Calculated properties

| crystal | case | functional | remark | result |
|---|---|---|---|---|
| α-cristobalite SiO2(101) surface with 4.9 single silanol groups per nm² | C atom (in a molecule with no bond to the surface; bonded to H, O and C) of intact adsorbed butanal, surface concentration Γ = 0.61 nm⁻² | HSE06 ΔSCF on r²SCAN+rVV10 geometries | not checked against measurements; at best metastable, as a reacted form is lower; less sure, as electrons probably drifted into a level that the hole pulls down | core-level C 1s binding-energy shift (relative to C bonded to H, O and C in gaseous butanal) 0.39 eV |
| electron-induced loss of a singly charged hydrogen cation from gas-phase SnH3(OH) leaving neutral SnH2(OH) and 2 free electrons | - | CCSD(T)//ωB97X-D3(BJ) | not checked against measurements | E_th (thermochemical, 0 K) 16.77 eV |